Calculated properties

| Formula | Space group | System | Method | Remark | Carbon-13 contact hyperfine coupling [MHz] | Anisotropic ¹³C HFC A$_{aniso}$ (A∥ = A$_{iso}$ + 2A_aniso) [MHz] | Spin density integrated over the atom's Voronoi cell [electrons] |
|---|---|---|---|---|---|---|---|
| 4H-silicon carbide | No. 186 | iron incorporated on the silicon sublattice, 4H polytype, charge +1, spin 3/2, on the hexagonal site of Si, about C3v symmetry, nucleus: C with 4 Si at 1.88 to 1.89 Å, 4.74 Å from the atom with the most spin, mean of 3 alike | DD-PBE0 on HSE06 geometries | the ground state is unsure | 2.28 | 0.63 | 0.013 |